Simulation summary

Sn2Al3CoSc3 (P-62m, #189), fixed Sc3CoAl3Ge2 cell by r²SCAN => mean distance to the nearest neighbour 2.546 Å, mean distance from the Sn site to its 9 nearest neighbours 2.787 Å
Ti2Ca3O7 (I4/mmm, #139), fixed Sr3Ti2O7 cell by HSE => mean distance to the nearest neighbour 2.100 Å, mean distance from the Ca site to its first shell of neighbours 2.710 Å
BiTeO (I4/mmm, #139), fixed BiSeO cell by GGA-PBEsol => mean distance to the nearest neighbour 2.425 Å, mean distance from the Te site to its first shell of neighbours 2.621 Å
wurtz-stannite ZnAg2SiS4, biaxially strained by +2% in the (001) plane, cell otherwise fixed by r²SCAN => mean distance to the nearest neighbour 2.275 Å, shortest distance from S to its first shell of neighbours 2.136 Å, longest distance from S to its first shell of neighbours 2.614 Å
PbSn2SiO8 (Cmm2, #35), fixed Sn2GeSiO8 cell by r²SCAN => mean distance to the nearest neighbour 1.848 Å, mean distance from the Pb site to its 6 nearest neighbours 2.067 Å
α-GaN, +6.75% [1-100]/[11-20] shear strain by HSE => mean distance to the nearest neighbour 1.934 Å, shortest distance from N to its first shell of neighbours 1.934 Å, longest distance from N to its first shell of neighbours 1.960 Å
scrutinyite (PbO2), +1% strain along the [100] axis, no transverse cell relaxation by r²SCAN => mean distance to the nearest neighbour 2.144 Å, shortest distance from O to its first shell of neighbours 2.144 Å, longest distance from O to its first shell of neighbours 2.243 Å
In6ZnGeN8 (P-42m), on the lattice of Sc6ZnGeN8 by r²SCAN => mean distance to the nearest neighbour 1.997 Å, mean distance from the In site to its 4 nearest neighbours 2.122 Å
Ga3In2As2Sb3 (R3m, #160), biaxially strained by +1% in the (10-10) plane, cell otherwise fixed by r²SCAN => mean distance to the nearest neighbour 2.618 Å, shortest distance from Sb to its first shell of neighbours 2.663 Å, longest distance from Sb to its first shell of neighbours 2.859 Å
Ga3In2As4Sb (R3m, #160), biaxially strained by +2% in the (0001) plane, cell otherwise fixed by r²SCAN => mean distance to the nearest neighbour 2.565 Å, shortest distance from Sb to its first shell of neighbours 2.673 Å, longest distance from Sb to its first shell of neighbours 2.750 Å
Sn5SSe3Te (R3m, #160), +1.5% strain along the [0001] axis, no transverse cell relaxation by r²SCAN (remark: doubtful: a control may not isolate what it is meant to, or may not be quite as described) => mean distance to the nearest neighbour 2.885 Å, shortest distance from Se to its first shell of neighbours 2.868 Å, longest distance from Se to its first shell of neighbours 3.256 Å
Pt2TiSe3Te3 (P3m1, #156), fixed HfPt2Se3Te3 cell by r2SCAN+D3(BJ) => mean distance to the nearest neighbour 2.637 Å, mean distance from the Ti site to its 6 nearest neighbours 2.779 Å